[optB88-vdW//rev-vdW-DF2] WBr5(ads) on Si-terminated t-WSi2(112) (Br precoverage = 5.6 nm⁻²), slab cell with a surface area of 1.24 nm² (remark: the same calculation in rev-vdW-DF2 missed its lab check on clean surfaces; the surface itself rearranges; the layer rearranges into a higher form than its reference, and a lower one may exist; the layer has a lower arrangement that the search missed; it binds differently on the clean surface): change in adsorption energy from the clean surface (positive if weaker) = 2.76 eV
[RPBE//rev-vdW-DF2] Mo((CH3)3CN)2Cl2 adsorbed on Mo(110) precovered with 14.3 Al per nm², slab cell with a surface area of 1.75 nm² (remark: the same calculation in rev-vdW-DF2 missed its lab check on clean surfaces; an adsorbed state may be short-lived; it may split as it lands; the clean surface was searched harder than the layer): change in adsorption energy from the clean surface (positive if weaker) = 2.25 eV
[optB88-vdW//rev-vdW-DF2] TiF4 adsorbate on gamma-TiAl(110) (Al termination) precovered with F at 17.5 nm⁻², slab cell with a surface area of 1.37 nm² (remark: the same calculation in rev-vdW-DF2 missed its lab check on clean surfaces; the surface itself rearranges; the layer rearranges into a lower form than its reference; an adsorbed state may be short-lived; the layer has a lower arrangement that the search missed; the search may have missed a lower arrangement of the layer; may include a further rebuilding of the surface; it binds differently on the clean surface): change in adsorption energy from the clean surface (positive if weaker) = 2.20 eV
[r²SCAN+rVV10//rev-vdW-DF2] H2O adsorbed on the (0001) surface of ruthenium precovered with 1.3 dmbd per nm², 1.59 nm² cell, dmbd: 2,3-dimethylbutadiene (remark: the same calculation in rev-vdW-DF2 missed its lab check on clean surfaces; the clean surface's cell may differ in width): change in adsorption energy from the clean surface (positive if weaker) = 0.05 eV
[r²SCAN+rVV10//rev-vdW-DF2] Ir(MeCp)(cod) adsorbed on Ir(111) precovered with 3.7 NH per nm², 1.61 nm² cell, cod: 1,5-cyclooctadiene (remark: the same calculation in rev-vdW-DF2 missed its lab check on clean surfaces; the layer has a lower arrangement that the search missed; the search may have missed a lower arrangement of the layer; it binds differently on the clean surface): change in adsorption energy from the clean surface (positive if weaker) = 0.33 eV
[RPBE//rev-vdW-DF2] SiH2I2 adsorbed on Si-terminated NbSi2(10-12) precovered with 7.8 CH3 per nm², 1.53 nm² cell (remark: the same calculation in rev-vdW-DF2 missed its lab check on clean surfaces; the surface itself rearranges; an adsorbed state may be short-lived; it may split as it lands; an adsorbate has partly split; may include a further rebuilding of the surface; it binds differently on the clean surface): change in adsorption energy from the clean surface (positive if weaker) = 0.55 eV
[r²SCAN+rVV10//rev-vdW-DF2] ScCl3(ads) on (Al,Sc)-terminated Al3Sc(111) with CH3(ads) already present at 8.6 nm⁻², slab cell with a surface area of 1.16 nm² (remark: the same calculation in rev-vdW-DF2 missed its lab check on clean surfaces; the layer rearranges into a higher form than its reference, and a lower one may exist; it binds differently on the clean surface): change in adsorption energy from the clean surface (positive if weaker) = 1.69 eV
[rev-vdW-DF2] Si2H6 adsorbed on Si-terminated TaSi2(10-12) precovered with 3.9 N(CH3)2 per nm², 1.53 nm² cell (remark: this method missed its lab check on clean surfaces; an adsorbed state may be short-lived; an adsorbate has partly split; it may split as it lands; it binds differently on the clean surface): change in adsorption energy from the clean surface (positive if weaker) = 1.07 eV